Sr2SnTiO6 (space group Pmm2, No. 25) | DFT-r2SCAN | ρ_calc: 5.692 g/cm3 | average nearest-neighbor distance: 2.107 Å | unit-cell edge length a: 3.997 Å | b-axis lattice constant: 7.957 Å | cell length c: 4.016 Å | average Sr-site bond length (12 nearest neighbors): 2.827 Å
W3SnSe3Te5 (space group Pm, No. 6) | r²SCAN+D3(BJ) | ρ_calc: 8.556 g/cm3 | average nearest-neighbor distance: 2.683 Å | unit-cell edge length a: 6.140 Å | b-axis lattice constant: 3.456 Å | cell length c: 14.14 Å | β (conventional cell): 91.88 deg
Ga2InHf2N5 (space group R-3m) | DFT-PBE | ρ_calc: 9.058 g/cm3 | average nearest-neighbor distance: 2.226 Å | unit-cell edge length a: 3.185 Å | cell length c: 42.64 Å | average Ga-site bond length (6 nearest neighbors): 2.201 Å
CuScTe2 (space group R-3m, No. 166) | DFT-PBE | ρ_calc: 6.192 g/cm3 | average nearest-neighbor distance: 2.876 Å | unit-cell edge length a: 4.106 Å | cell length c: 20.04 Å | average Sc-site bond length (6 nearest neighbors): 2.950 Å
La2V2O9 (space group C2/m, No. 12) | DFT-PBEsol | ρ_calc: 5.122 g/cm3 | average nearest-neighbor distance: 1.911 Å | unit-cell edge length a: 14.98 Å | b-axis lattice constant: 3.710 Å | cell length c: 6.402 Å | β (conventional cell): 107.4 deg
Zn4Se2TeS (space group Pmm2, No. 25) | DFT-r2SCAN | ρ_calc: 5.174 g/cm3 | average nearest-neighbor distance: 2.422 Å
WSSe (space group R3m, No. 160) | PBE+D3(BJ) | ρ_calc: 8.788 g/cm3 | average nearest-neighbor distance: 2.452 Å | unit-cell edge length a: 3.219 Å | cell length c: 18.62 Å | average W-site bond length (6 nearest neighbors): 2.471 Å
zinc-blende GaP (space group F-43m) | DFT-r2SCAN | ρ_calc: 4.125 g/cm3 | average nearest-neighbor distance: 2.361 Å | unit-cell edge length a: 5.453 Å | average Ga-site bond length (4 nearest neighbors): 2.361 Å; vs experiment: density 4.13 g/cm³ (zincblende, 300 K), a = 5.45 Å (zincblende, table headed low temperature)
ZrTiGe2S8 (space group Immm, No. 71) | DFT-PBE | ρ_calc: 3.583 g/cm3 | average nearest-neighbor distance: 2.393 Å | unit-cell edge length a: 7.123 Å | b-axis lattice constant: 8.301 Å | cell length c: 8.476 Å | average S-site bond length (3 nearest neighbors): 2.465 Å
Ti2Ag (space group P63/mmc, No. 194) | DFT-PBE | ρ_calc: 6.403 g/cm3 | average nearest-neighbor distance: 2.730 Å | unit-cell edge length a: 4.627 Å | cell length c: 5.695 Å | average Ag-site bond length (11 nearest neighbors): 2.898 Å
wurtzite CdSe (space group P63mc) | DFT-PBEsol | ρ_calc: 5.671 g/cm3 | average nearest-neighbor distance: 2.629 Å | unit-cell edge length a: 4.296 Å | cell length c: 7.013 Å | average Se-site bond length (4 nearest neighbors): 2.630 Å; vs experiment: density 5.653 g/cm³, a = 4.3, c = 7.007 Å (wurtzite)
CsH2PO3Te (space group Cm, No. 8) | DFT-PBEsol | ρ_calc: 3.748 g/cm3 | average nearest-neighbor distance: 1.599 Å | unit-cell edge length a: 6.779 Å | b-axis lattice constant: 6.526 Å | cell length c: 7.042 Å | β (conventional cell): 103.8 deg
ordered CdSe0.5Te0.5 (space group R-3m, No. 166) | DFT-PBE | ρ_calc: 6.838 g/cm3 | average nearest-neighbor distance: 2.937 Å | unit-cell edge length a: 4.177 Å | cell length c: 20.80 Å | average Cd-site bond length (6 nearest neighbors): 2.971 Å
Ba2SbTaO6 (space group P4/mmm, No. 123) | DFT-PBEsol | ρ_calc: 7.510 g/cm3 | average nearest-neighbor distance: 2.221 Å | unit-cell edge length a: 4.186 Å | cell length c: 8.496 Å | average Sb-site bond length (6 nearest neighbors): 2.165 Å
AlBSb2 (space group C2/m) | rVV10 | ρ_calc: 4.805 g/cm3 | average nearest-neighbor distance: 2.232 Å | unit-cell edge length a: 13.73 Å | b-axis lattice constant: 4.004 Å | cell length c: 7.170 Å | β (conventional cell): 99.45 deg
Cu2SnO4 (space group Fd-3m, No. 227) | DFT-PBE | ρ_calc: 6.250 g/cm3 | average nearest-neighbor distance: 2.045 Å | unit-cell edge length a: 8.700 Å | average Cu-site bond length (6 nearest neighbors): 2.097 Å